First-principles data

With r²SCAN, we obtain for Nb2InBaO6(211) (Fm-3m) a work function of 3.37 eV.
With r²SCAN, we obtain for Mo4Nb3(11-20) (R-3m) a specific surface energy of 2.82 J/m^2.